Computed values

- clean Si(001)-(2×1) with rebonded SB steps, reaction H2O(g) → OH* + H* (dissociative adsorption) at the two atoms of the upper terrace's last dimer (bare Si and bare Si), 4.73 nm² cell: r2SCAN+rVV10 (remark: not checked against measurements; the steps were kept buckled, though a level form with spins is lower in some methods) adsorption energy before reaction (negative if bound) -0.95 eV, reaction energy (from the separated reactants to the product) -2.60 eV
- amorphous SiO2 with an OH coverage of 4.1 nm⁻², etch step (*O)3Si(OH) + HI(g) → (*O)3SiI + H2O(g) (HI replacing OH), at a site where one Si atom starts bonded to O at 1.59, O at 1.61, O at 1.64, O at 1.65 Å, 1.45 nm² cell: r2SCAN+rVV10 (remark: not checked against measurements; one patch of a glass that a learned potential made; one site of one small amorphous model; the surface is metastable, as it has a lower form) adsorption energy before reaction (negative if bound) -0.41 eV, reaction energy (from the separated reactants to the separated products) 0.78 eV, reaction energy (from the separated reactants to the adsorbed products, before desorption) 0.11 eV, desorption energy of the gaseous product 0.67 eV